amorphous SiO2 surface with an OH density of 4.1 nm⁻², reaction [C5H15N2Si]* + Ru(tmm)(CO)3 → [C5H15N2Si]Ru(tmm)(CO)2* + CO (Ru(tmm)(CO)3 = tricarbonyl(trimethylenemethane)ruthenium) at a full inhibitor layer of tris(dimethylamino)(methyl)silane (bound by SiMe(NMe2)3 + H* → SiC5H15N2* + C2H7N; 1.4 per nm²), 1.45 nm² cell
functional: HSE06-D3(BJ)//r²SCAN+rVV10
remark: not checked against measurements; one patch of a glass that a learned potential made; the slab has a lower form
energy of the adsorbed products relative to the separated reactants: 0.61 eV
reaction energy from the separated reactants to the separated products: 0.85 eV